Computed values

ωB97M-V//ωB97X-D3(BJ) run on gas-phase dissociative electron attachment e⁻ + PtMe2(PMe3) → PtMe(PMe3)⁻ + CH3 (remark: not checked against measurements) finished: 0 K thermochemical limit for the reaction = 0.81 eV
detailed balance with unit sticking on rev-vdW-DF2 run on SiHF3 on Rh(100) (remark: this method missed its lab check on binding energies; some starts fell apart, so it may be short-lived) finished: base-10 logarithm of the desorption rate constant in s⁻¹ at 200 °C = 13.4, base-10 logarithm of the desorption rate constant in s⁻¹ at 300 °C = 13.5, base-10 logarithm of the desorption rate constant in s⁻¹ at 400 °C = 13.6
r²SCAN+rVV10 run on one Pt adatom on free-standing monolayer 1H-MoS2 with two S vacancies, one per face at the closest possible separation, under 2% biaxial tensile strain (remark: this method missed its lab check; the top is a crossing of two electronic states) finished: energy at the top of the pass-through barrier, relative to the atom far from the sheet = -4.37 eV, transition-state energy of through-layer migration, bulk platinum as reference = 1.74 eV, energy at the through-sheet saddle point with respect to an adatom on the defect-free sheet = -1.11 eV
r²SCAN ΔSCF run on amorphous multicomponent oxide with In, Ga and Zn cations in a mole ratio of 2:3:1, O atom (neighbours Ga at 1.95 Å (which has 5 O), In at 2.09 Å (4 O), In at 2.32 Å (5 O), In at 2.39 Å (6 O); 2.66 Å from the defect) at an O vacancy holding one H (charge +1; as H on metal; the missing O was bonded to 2 In and 2 Ga; nearest metals Ga at 1.9 Å, Ga at 2.2 Å, In at 2.4 Å, In at 2.4 Å and Zn at 3.5 Å) (remark: not checked against measurements; a learned potential made the glass; without the cell's charged background, about 0.2 eV higher per unit of positive charge) finished: ΔEB(O 1s) with respect to the pristine-film O average = 0.04 eV
hybrid DFT (HSE06) run on tetragonal zirconium silicate (ZrSiO4) in I4_1/amd, #141, N-N pair (N_O–N_O), charge -1, spin 1/2, about C1 symmetry, nucleus: O with 1 Si at 1.63 Å and 2 Zr at 2.13 to 2.26 Å, 2.81 Å from the atom with the most spin (remark: this charge is never the stable one) finished: oxygen-17 hyperfine interaction tensor eigenvalue closest to zero = -0.64 MHz, ¹⁷O A-tensor eigenvalue of intermediate magnitude = -0.74 MHz, largest-magnitude principal value of the ¹⁷O hyperfine tensor = -8.94 MHz, core-polarization contribution to the ¹⁷O isotropic hyperfine coupling constant = 2.02 MHz
transition-state theory on HSE06-D3(BJ)//r²SCAN+rVV10 run on H-covered Ge(110), reaction GeH3SiH3(g) + H* → GeH3* + SiH4(g) (exchange with a surface group; the molecule's Ge atom gives one of its own H atoms to the leaving group, and takes the surface's) at a surface Ge atom, 1.36 nm² cell (remark: not checked against measurements) finished: log10 of the number of barrier crossings per second per free site from the gas at 1 Torr, 300 °C = -7.7, log10 of the number of barrier crossings per second per free site from the gas at 1 Torr, 400 °C = -6.1, log10 of the number of barrier crossings per second per free site from the gas at 1 Torr, 500 °C = -4.9, log10(k/s⁻¹) from the adsorbed state at 300 °C = 0.0, log10(k/s⁻¹) from the adsorbed state at 400 °C = 1.9, log10(k/s⁻¹) from the adsorbed state at 500 °C = 3.3
DFT (r2SCAN) run on orthorhombic hafnium oxide (HfO2) in Pca2_1, #29, polar orthorhombic, axes b < c < a, shear on the (110) plane along [001], other stress components relaxed finished: normal strain εn across the shear plane at γ = 9.2% = 0.4 %
r²SCAN with semicore states run on non-crystalline In-Ga oxide of metal composition In:Ga = 1:1, In atom (bonded to 5 O at 2.04 to 2.25 Å), non-defective cell, melt-quench realization 8 (remark: such values missed their lab check, which had only other elements; a learned potential made the glass) finished: ¹¹⁵In NQCC (C_Q) = 399 MHz
LAK on r²SCAN geometries run on a-InGaZnO4, O atom (neighbours Zn at 2.02 Å (which has 4 O), In at 2.15 Å (4 O), In at 2.27 Å (6 O), In at 2.32 Å (3 O); 4.35 Å from the defect) at an O vacancy holding one H (charge 0; as H on metal; the missing O was bonded to 3 In and 1 Zn; nearest metals Zn at 1.8 Å, In at 2.2 Å, In at 2.4 Å, In at 2.4 Å and Ga at 3.7 Å) (remark: not checked against measurements; a learned potential made the glass; it may ionize in a larger cell; this form is never the stable one in HSE06) finished: A_iso(¹⁷O) = -78.0 MHz, oxygen-17 principal hyperfine parameter A of smallest magnitude = -70.0 MHz, ¹⁷O hyperfine coupling Ayy (intermediate-magnitude principal value) = -70.0 MHz, largest-magnitude principal value of the ¹⁷O hyperfine tensor = -95.0 MHz
RPBE on r²SCAN geometries run on hexagonal tantalum aluminum carbide (Ta2AlC) in P6_3/mmc, #194, Rh replacing C (Rh_C) (remark: not checked against measurements; the whole cell distorts, so it may depend on the cell's size) finished: Rh impurity formation energy, referenced to bulk Rh and diamond = 5.51 eV
hybrid DFT (HSE06) run on silicon (Si), Au on a lattice site complexed with vanadium in an interstitial position, N↑ − N↓ equivalent to 2 μB at q = 0 and 3 μB at q = -1 (remark: such values missed their lab check) finished: relaxation energy in charge state 0, from the equilibrium geometry of charge state -1 = 0.09 eV, Huang–Rhys factor in charge state 0, starting from the geometry of charge state -1 = 4.7, effective phonon energy at charge 0, 0/-1 configuration coordinate = 20 meV, relaxation energy in charge state -1, from the equilibrium geometry of charge state 0 = 0.12 eV, Huang–Rhys factor in charge state -1, starting from the geometry of charge state 0 = 5.4, effective phonon energy at charge -1, 0/-1 configuration coordinate = 22 meV
RPBE//rev-vdW-DF2 run on reaction Ru(CH2CHCHCH2)(PhEt)* → Ru(CH2CHCCH2)(PhEt)* + H* on Ru(10-15) precovered with 5.9 NH per nm², 1.69 nm² cell, PhEt: ethylbenzene (remark: the layer rearranges into a higher form than its reference, and a lower one may exist; the search may have missed a lower arrangement of the layer) finished: apparent activation barrier, referenced to the gas-phase reactant = 1.96 eV
harmonic transition-state theory on RPBE//rev-vdW-DF2 run on surface step Ti(N(CH3)2)2(NH3)Cl2* → Ti(N(CH3)2)2(NH2)Cl2* + H* on the mixed N/Ti-terminated TiN(100) surface finished: log10 kf(200 °C) in s⁻¹ = -1.7, log10 kf(300 °C) in s⁻¹ = 0.7, log10 kf(400 °C) in s⁻¹ = 2.4, log10 of the reverse rate constant in s⁻¹ at 300 °C, per site at unit coverages = 3.8
HISS run on near-interface oxygen vacancy at the Al2O3/In0.5Ga0.5As(001) interface with cation termination, 0.0 Å into the amorphous Al2O3 from interface 2, the lower cation-terminated (001) face of In0.5Ga0.5As against Al2O3, total charge +1, reaction: H in the O vacancy → the vacancy + H on a nearby anion (remark: one path at one site in one model; the products have a lower arrangement; not checked against measurements) finished: reverse reaction barrier = 0.92 eV, energy difference between final and initial states, E_f − Ei = 1.12 eV
HSE06 (partly with r²SCAN force constants) + T-matrix and Boltzmann transport run on gallium nitride (GaN), Bi replacing Ga (Bi_Ga), q = +2, defect density 1×10²⁰ cm⁻³, without phonon-carrier scattering, orientational average (remark: the same calculation in r2SCAN missed its lab check on dopants that give free carriers; the defect's scattering is probably a little low; from a small supercell, whose images affect the defect strongly) finished: phonon heat conductivity at a temperature of 200 K = 127 W m⁻¹ K⁻¹, phonon heat conductivity at a temperature of 400 K = 75.3 W m⁻¹ K⁻¹, phonon heat conductivity at a temperature of 600 K = 56.1 W m⁻¹ K⁻¹
transition-state theory on r²SCAN+rVV10 run on Si27C18O45H54 model of porous organosilicate glass (SiCOH) with two methyls for every three silicon atoms, reaction Si-CH3 + H2S → Si-SH + CH4 of one molecule with one Si-CH3 bond, scission of one 1.84 Å bond chosen for its low-lying transition state, with 3 O and 1 C around the attacked silicon and 3 H and 1 Si around the leaving carbon, whose other bonds lie 111°, 111° and 111° from it (remark: not checked against measurements; the glass is a bond-switching model; no tunnelling or back reaction) finished: log10 of the attempt frequency in s⁻¹ at 25 °C, including the zero-point energy factor = 12.1, log10 rate coefficient (s⁻¹, molecule already at the bond, 400 °C) = -6.8, base-10 logarithm of the per-bond reaction rate in s⁻¹ under equilibrium with the gas phase (p = 1 bar, T = 400 °C) = -10.7, log10 of the attempt frequency in s⁻¹ at 400 °C, including the zero-point energy factor = 11.6, log10 rate coefficient (s⁻¹, molecule already at the bond, 900 °C) = 0.9, base-10 logarithm of the per-bond reaction rate in s⁻¹ under equilibrium with the gas phase (p = 1 bar, T = 900 °C) = -3.7